First-principles data

| formula | symmetry | system | method | magnetic moment [μB per atom] |
|---|---|---|---|---|
| tetragonal Fe2Co3Pt3 | P-4m2, tetragonal | uniaxial strain ∥ [001]: -1.2% | GGA-PBE | 1.5 |
| tetragonal SrPbZrRuO6 | I-4, tetragonal | - | vdW-DF-C09 | 0.2 |
| orthorhombic Rb2OsCl3Br3 | Fmm2, orthorhombic | in the K2OsCl3Br3 lattice | GGA-PBEsol | 0.2 |
| cubic GeTi2O4 | Fd-3m, cubic | - | r²SCAN | 0.3 |